Computed values

When LaYGa2O6 (space group P4/mmm) is calculated with PBEsol (remark: doubtful), the direction-averaged hole mass mh (harmonic mean) is 1.665 m_e.
When tetragonal Cs2IBr (space group P4/mmm) is calculated with PBE (remark: without LO-TO splitting), the highest phonon wavenumber at q = 0 (without LO–TO splitting) is 72 cm-1.
We ran rev-vdW-DF2 on hexagonal TaC (tantalum carbide) (space group P63/mmc) and found that its D(E) averaged from about 0.2 eV below to about 0.2 eV above EF is 0.424 states/eV per atom and its average Fermi velocity is 6.280 10⁵ m/s.
We ran PBE on tetragonal Ge3C (space group P-4m2) and found that its K0 is 90 GPa.
When fcc copper ((001)-plane biaxial strain: +2%) is calculated with GFN1-xTB (tight binding), the elastic strain energy is 2.005 meV/atom and the mean biaxial stress (tension positive) is 1.041 GPa.
We ran PBEsol on Pr2O3 (space group P-3m1) and found that its D(E) averaged from about 0.2 eV below to about 0.2 eV above EF is 2.181 states/eV per atom, its spin polarization around the Fermi energy is 100 % and its largest atomic spin magnetic moment is 1.857 μB.
We ran PET-OMat-S (machine-learned potential) on a two-dimensional structure of HfSeTe and found that its heat of formation is -1.08 eV per atom.
When orthorhombic CsAu2Cl3 (space group Cmcm) is calculated with r2SCAN (remark: doubtful), the direction-averaged hole mass mh (harmonic mean) is 1.116 m_e.
When HfCl4 (space group P2/c) is calculated with optB88-vdW, the electron effective mass m* is 2.58 m_e.
We ran PBE on tetragonal PdMnO2 (space group P4/mmm) and found that its total magnetic moment per atom is 0.00 Bohr magnetons per atom.
When hexagonal SiGe (space group P-6m2) is calculated with PBE, the cell volume per atom is 22.1 Å³/atom.
We ran r2SCAN on orthorhombic SnGe2O6 (space group C222) (8 GPa) and found that its cell volume per atom is 12.3 Å³/atom.
When rhombohedral Pb4SnSe5 (space group R-3m) (lattice fixed to that of Pb4SnS5) is calculated with HSE06 (remark: doubtful: the step to a band edge, which was taken from another method's bands, may not hold here), the computed E_gap is 0.00 eV.
When hexagonal La2SSe2 (space group P-6m2) ((10-10)-plane biaxial strain: -1%) is calculated with PBE, the lowest optical-branch frequency at the BZ center (negative for an imaginary mode) is -46.62 cm-1, the orientationally averaged electronic relative permittivity εr,∞ is 5.964 and the isotropically averaged refractive index n(λ → ∞) is 2.442.
We ran revTPSS on tetragonal NbO2 (niobium dioxide) (space group I41/amd) (remark: doubtful: it includes the strain energy of another functional's geometry) and found that its total-energy difference E − E_C2/m is -5.40 meV/atom.
We ran PBEsol on Pb3Si3P8 (space group P-6) (on the lattice of Ge3Si3P8) and found that its average distance from each atom to its closest neighbor is 2.415 Å and its mean distance d_avg of the 4 nearest atoms from the Pb site is 2.756 Å.
We ran LDA on monoclinic Pt4S3Se3Te2 (space group Pm) (remark: doubtful: it includes the strain energy of another functional's geometry) and found that its heat of formation is -0.23 eV per atom.
When orthorhombic PtIr2Al6 (space group Pmmm) ((001)-plane biaxial strain: +0.5%) is calculated with r2SCAN, the computed E_gap is 0.00 eV.
When tetragonal ScHF2 (space group P4/mmm) is calculated with PBE, the computed minimum vertical band gap is 3.008 eV.
When orthorhombic ZrTiS4 (space group Cmmm) is calculated with PBE, the heat of formation is -1.28 eV per atom.
We ran SevenNet-l3i5 (machine-learned potential) on rhombohedral antimony (space group R-3m) and found that its highest Gamma-point phonon wavenumber of the calculated cell is 150.1 cm-1.
When GaAl2B2N5 (space group R3m) (on the lattice of InAl2B2N5) is calculated with LDA, the electron effective mass m* is 0.41 m_e.
When a two-dimensional structure of BN (boron nitride) is calculated with HSE06@PBE, the electron affinity χ is 0.99 eV.
We ran PBE on rhombohedral Al6ScInN8 (space group R-3m) ((0001)-plane biaxial strain: -1%) and found that its cell volume per atom is 9.2 Å³/atom.
When trigonal In2PAs (space group P3m1) is calculated with PBE, the cell volume per atom is 28.0 Å³/atom.
When tetragonal AlNbO4 (aluminum niobate) (space group I41/a) is calculated with PBE, the crystallographic density Dx is 5.156 g/cm3, the average distance from each atom to its closest neighbor is 1.831 Å, the lattice parameter along the a axis is 4.786 Å, the lattice parameter c is 10.34 Å and the mean distance d_avg of the 8 nearest atoms from the Al site is 2.228 Å.
When hexagonal Ag2In (space group P63/mmc) (5 GPa) is calculated with PBE, the relative change in volume ΔV/V0 is -5.686 %.
We ran EAM (force field) on gamma-titanium aluminide (-1% uniaxial deformation along [100]) and found that its lowest optical-branch frequency at the BZ center (negative for an imaginary mode) is 271.9 cm-1.
We ran GFN1-xTB (tight binding) on SnBi2Se4 (space group Fmmm) and found that its ΔE relative to the I-4m2 configuration is 9.762 meV/atom.
When a two-dimensional structure of FeGa2S4 (iron thiogallate) is calculated with PBE+rVV10L (remark: not the ground state), the total magnetic moment per atom is 0.54 Bohr magnetons per atom.
When tetragonal LuPd2 (space group I4/mmm) is calculated with PET-OMat-S (machine-learned potential), the lowest optical-branch frequency at the BZ center (negative for an imaginary mode) is 102.5 cm-1.
We ran PBEsol on triclinic AgSnF6 (space group P-1) ((001)-plane biaxial strain: +1.5%) and found that its computed E_gap is 0.00 eV.